Simulation summary

one CO molecule on free-standing monolayer h-BN with a ten-atom hole (two fused rings) whose 8 rim atoms each carry one H, the relaxed defect's two sides differ, and one is called the upper, at the transition state for passing through by HSE06-D3(BJ) on r2SCAN+rVV10 geometries => calculated gap between the filled and empty levels at Γ (in a periodic sheet of 94 atoms) 4.81 eV